When GeBr4 (space group I-42m) (at 3 GPa) is calculated with r²SCAN+D3(BJ)-ATM, the mean electron effective mass is 0.82 m_e.
We ran mBJ on double perovskite strontium nickel tungstate (space group I4/m) (uniaxial strain ε = -2% along [001]) and found that its mean electron effective mass is 2.38 m_e.